crystal, space group, system, functional, remark, result
Cl⁺ fragment ion production via e⁻ + MoCl₄ → MoCl₃ + Cl⁺ + 2e⁻ in the gas phase, -, -, r2SCAN-D4//ωB97X-D3(BJ), not checked against measurements, thermochemical reaction threshold ΔE(0 K) 16.68 eV
Sc in place of Al paired with O in place of N at the 180° domain wall on (10-10) in wurtzite AlN, -, "the zigzag inversion boundary IDB*, charge +1, defect at (0.333, 0.667, 0) and (0.333, 0.667, 0.5) of the non-polar parent's cell, one defect per 93 Å² of wall, wall moving held flat", r2SCAN+rVV10, not checked against measurements, "DW migration barrier, defect-free, same wall area 3.109 eV"
electron-impact fragmentation of SeCl(NCO) gas into the cation Se(NCO)⁺ and the atomic anion Cl⁻, -, -, CCSD(T)//ωB97X-D3(BJ), not checked against measurements, thermochemical reaction threshold ΔE(0 K) 8.03 eV
amorphous 3:1:1 indium-gallium-zinc oxide, -, "O atom (bonded to 4 In at 2.06 to 2.51 Å), quenched, defect-free, sample ID 3", HSE06 on r2SCAN geometries, such values missed their lab check; a learned potential made the glass, ¹⁷O QCC (C_Q) 2.85 MHz
Sb_3 supported on bare W₂N(001) with the tetragonal β-Mo₂N structure, -, "best structure from the search, no reaction with the substrate", RPBE, "the same calculation in r2SCAN+rVV10 missed its lab check; the surface is metastable, as it has a lower form", "cluster binding energy per atom vs. separated adatoms on the surface (positive = bound) -0.75 eV; energy required to detach a single atom from the cluster onto the bare surface as an isolated adatom -0.17 eV; average binding energy per atom of the supported cluster, free-atom reference (positive = bound) 3.44 eV"
D019 Mg₀.₂₅Cd₀.₇₅, P6₃/mmc, cell and coordinates from the r²SCAN meta-GGA, LAK + Boltzmann transport with a constant mean free path, the same calculation in r2SCAN missed its lab check, apparent carrier concentration from the magnitude of the mean Hall coefficient at 295 K 17.6 ×10²² cm⁻³; μH/λ at 295 K (mean free path λ in nm) 0.253 cm²/(V s)
NH adsorbed on clean cubic TaN(100) (distorted), -, "adsorbed as the whole molecule, 0.65 per square nanometre", vdW-DF2, "the same calculation in r2SCAN+rVV10 missed its lab check; the clean slab has a lower form in this method; the thin slab distorts; the surface is metastable, as it has a lower form", "energy of adsorption, negative when adsorption is favorable -5.17 eV"
the gas-phase dissociative electron attachment e⁻ + Et2S2 → CH3CH2SS + C2H5⁻, -, parent molecule: diethyl disulfide, r2SCAN-D4//ωB97X-D3(BJ), not checked against measurements, thermochemical reaction threshold ΔE(0 K) 2.58 eV
gaseous PtMe, -, name: methylplatinum, CCSD(T)//ωB97X-D3(BJ), not checked against measurements, VIE 8.92 eV
scission of surface-bound Zn(C₂H₅)₂F into surface-bound Zn(C₂H₅)F and C₂H₅ on Mo(110), -, -, r2SCAN+rVV10//rev-vdW-DF2, "the same calculation in rev-vdW-DF2 missed its lab check; a bond is so stretched that an adsorbate may be little more than its pieces; only an estimate, as no saddle converged", "intrinsic activation energy of the surface step, from the adsorbed reactant 0.08 eV"
Ni in place of one Pt atom 4.0 Å below the Si-terminated PtSi(011) surface, -, axes b < a < c, r2SCAN+rVV10 on rescaled rev-vdW-DF2 geometries, the same calculation in rev-vdW-DF2 missed its lab check on pure metals, "energy of substituting an atom from ferromagnetic solid nickel for platinum, with the removed atom going to solid platinum 0.42 eV"
Si(OEt)4 adsorbed on bare amorphous InGaZnO4, -, "adsorbed as the whole molecule, 0.86 per square nanometre", r2SCAN+rVV10, "not checked against measurements; one small patch, and a learned potential made the glass; at best metastable, as a reacted form is lower in r2SCAN+rVV10", "energy of adsorption, negative when adsorption is favorable -2.51 eV"
the gas-phase reaction TiF4(PMe3) → TiF4 + PMe3, -, -, ωB97M-V//PBE0-D3(BJ), not checked against measurements, "bond strength as the dissociation enthalpy at T = 298 K 59.4 kJ/mol; free energy change ΔG for the reaction at 298 K, 1 bar 17 kJ/mol; free energy change ΔG for the reaction at 500 K, 1 bar -16 kJ/mol; free energy change ΔG for the reaction at 700 K, 1 bar -47 kJ/mol"
the reaction RhCl2* → RhCl* + Cl* on Al/Rh-terminated RhAl(110), -, -, optB88-vdW//rev-vdW-DF2, this method puts whole depositions too far uphill, "surface reaction energy ΔE, each adsorbate in its own cell 0.20 eV"
"vacancy-compensated Mn-doped Pca2₁ Hf₀.₅Zr₀.₅O₂, Mn on 3.12% of cation sites and vacancies on 1.56% of O sites", -, "no applied stress, one SQS realization with cell contents Zr₁₆Hf₁₅MnO₆₃", PBEsol, not checked against measurements, a lattice parameter 5.237 Å; cell length b 5.032 Å; lattice parameter c 5.069 Å
bare TiN(100), -, "surface Ti atom (bonded to H and 5 N; 0.1 Å below the adsorbate-free surface's top heavy atom; one of 2 alike) beside intact adsorbed SiH3(NiPr2), coverage 0.86 per nm²", r2SCAN ΔSCF on r2SCAN+rVV10 geometries, "its lab check passed, but had no case like this; its calibration, in a metal, may not carry over", Ti 2p3/2 XPS peak position on a Fermi-referenced binding-energy scale calibrated with one measured line 454.79 eV
CH₂NCH₂ adsorbed on NiSi(111) exposing both Ni and Si atoms, -, -, rev-vdW-DF2, -, "shortest interfacial C–Si bond, adsorbate C to surface Si 1.97 Å; shortest interfacial N–Si bond, adsorbate N to surface Si 1.82 Å; C-H bond length of the adsorbed species 1.10 Å; largest C-N bond length inside the adsorbate 1.45 Å"
bare NiAl(110), -, "surface Al atom (bonded to 6 Ni and 4 Al, and to O of the adsorbate; level with the adsorbate-free surface's top heavy atom) beside intact adsorbed hexafluoroacetylacetone (enol), coverage 1.08 per nm²", RPBE ΔSCF on r2SCAN+rVV10 geometries, "its lab check passed, but had no case like this", EB(Al 2p3/2) − EB(substrate Al 2p3/2) 0.41 eV
transfer of one N(CH₃)₂ group from adsorbed Nb(N(CH₃)₂)4 to the Si-terminated NbSi₂(101̄2) surface to leave adsorbed Nb(N(CH₃)₂)3, -, -, optB88-vdW//rev-vdW-DF2, the same calculation in rev-vdW-DF2 missed its lab check, "intrinsic activation energy of the surface step, from the adsorbed reactant 0.32 eV"
"hydroxylated anatase TiO2(001), with 4.7 terminal OH per nm²", -, "surface Ti atom (bonded to 5 O, and to O of the adsorbate; 1.5 Å below the adsorbate-free surface's top heavy atom) beside the adsorbed product of the step O-TiCl3* + H2O → O-TiCl2(OH)* + HCl (earlier: TiCl4 binds at O-H and loses Cl as HCl), coverage 0.78 per nm²", r2SCAN on r2SCAN+rVV10 geometries, the real surface's full reconstruction is left out; the product may have lower forms, "ground-state Bader charge of Ti 2.34 e; Q_Bader of Ti (final state, incl. core-hole charge) 2.12 e"
CoCp(CO) adsorbed on Si-terminated CoSi2(111), -, -, rev-vdW-DF2, -, C-O bond length of the adsorbed species 1.19 Å
N vacancy in the near-interface region of Si₃N₄ on polar-face Al₀.₂₅Ga₀.₇₅N, -, "depth 5.3 Å in a-Si₃N₄ from interface 2 with the N face (0001̄) of Al₀.₂₅Ga₀.₇₅N, site with 3 Si neighbours", r²SCAN, one site in one model; includes a wider rearrangement of the stack; not converged with the cell's size; the same calculation in HSE06 missed its lab check, effective Hubbard correlation energy U of the defect at charge +2 -0.21 eV
cyclo[CH(CH₃)CH₂CH₂CH₂CH₂]* → cyclo[C(CH₃)CH₂CH₂CH₂CH₂]* + H* on Ir(211), -, -, r2SCAN+rVV10//rev-vdW-DF2, the same calculation in rev-vdW-DF2 missed its lab check, "intrinsic activation energy of the surface step, from the adsorbed reactant 0.19 eV; Ea,app (from the gas-phase reactant) -0.89 eV"
"initially bare Si0.5Ge0.5(100), with buckled dimers (p(2×2)), after adsorbing 3.3 HCl per nm²", -, "removal of one surface atom as SiCl(g), 1.23 nm² supercell", HSE06//r2SCAN+rVV10, not checked against measurements; an upper bound; one random arrangement of the alloy, "removal energy of the most easily removed site found, with surface species providing any ligands 5.53 eV"